Simulation summary

Task: estimate the hybrid DFT (HSE06) result for Cu incorporated on the Mg sublattice in magnesium zinc selenide MgZn7Se8 in F-43m, cubic (an ordered alloy).
Answer: nearest-neighbour Cu–Se distance, charge state 0 2.39 angstrom, Cu displacement from the ideal lattice site, charge state 0 0.03 angstrom, nearest-neighbour Cu–Se distance, charge state -1 2.41 angstrom and Cu displacement from the ideal lattice site, charge state -1 0.01 angstrom